Simulation summary

crystal & space group & case & theory & remark & result \\
\hline
InGaZnO4 & P2/m & defect pair of Si incorporated on the Ga sublattice and an O vacancy (Si_Ga–V_O), cation-ordered structure, O site coordinated by 1 Ga + 3 In (mean distance 2.15 Å), total magnetic moment 0 μB for q = +3 and 1 μB for q = +2 & HSE06 & one charge is never the lowest (negative U); the pair isn't bound at some charges; such energies were too low in their lab check & vertical photoionization energy (electron release from charge +2) 1.23 eV; vertical emission energy if radiative (hole capture at charge +2) 1.79 eV \\
low-k organosilicate glass (SiCOH) with a 1:3 CH3:Si ratio (Si30C10O55H30 supercell) & - & one He atom, guest in the most stable position of one cell, its centre 3.09 Å from the nearest atom of the empty glass, nearest guest–host pair He–H at 3.10 Å & r2SCAN on r2SCAN+rVV10 geometries & not checked against measurements; the glass is a bond-switching model & solution energy (from the free gas, negative if bound) 0.00 eV \\
metal-insulator-metal stack (monoclinic HfO2(001), Ti3AlC(001) electrodes) & - & model's 12 Ti atoms bonded to four Al, one C and one O in the electrode in a stack & PBEsol on r2SCAN geometries & atoms' shifts narrowly missed their lab check; one small model of the interface; the stack's own moments are left out & mean initial-state Ti 2p binding-energy shift (relative to the mean line inside the electrode) 0.41 eV; lowest initial-state Ti 2p binding-energy shift (relative to the mean line inside the electrode) 0.25 eV; highest initial-state Ti 2p binding-energy shift (relative to the mean line inside the electrode) 0.53 eV \\
copper adatom on titanium (0001) & - & not reacted with the substrate & PBEsol & the same calculation in r2SCAN+rVV10 missed its lab check; the program warned about an electronic state; the slab's magnetism may be an artefact & binding energy against the free atom (positive if bound) 3.88 eV \\
nonpolar o-HfO2 (Pbcn) with a cation-site Sn fraction of 6.25% and uncompensated vacancies on 1.56% of the O sites & - & unstressed, disorder represented by a single Hf30Sn2O63 quasirandom cell & r2SCAN & not checked against measurements & energy relative to the polar Pca21 phase 11.5 meV per formula unit \\
the reaction cyclo[C(CH2CH3)(SiH2)CHCHCHCH]* → (EtCp)* + SiH2* on Ni-terminated δ-Ni2Si(100) (axes b < a < c) & - & - & rev-vdW-DF2 & not checked against measurements & reaction energy (each species adsorbed separately) -0.06 eV \\
two-atom system of uncharged K and Re in free space & - & collision treated classically, repulsive wall only, lowest state found, as a function of relative translational energy & scalar-relativistic r2SCAN & not checked against measurements & momentum-transfer cross section (at 100 eV) 4.24 Å²; momentum-transfer cross section (at 300 eV) 2.64 Å²; momentum-transfer cross section (at 1000 eV) 1.45 Å²; momentum-transfer cross section (at 3000 eV) 0.752 Å² \\
β-Si3N4 & - & defect pair of Ge incorporated on the Si sublattice and P incorporated on the Si sublattice (Ge_Si–P_Si), charge -1, atom: N with 1 Si at 1.73 Å, 1 P at 1.74 Å and 1 Ge at 1.83 Å, 1.7 Å from the defect & PBEsol ΔSCF on r2SCAN geometries & such values missed their lab check & core-level N 1s binding-energy shift (relative to the same site in the perfect crystal) -0.45 eV; core-level N 1s binding-energy shift (relative to the mean over N's sites in the perfect crystal) -0.36 eV \\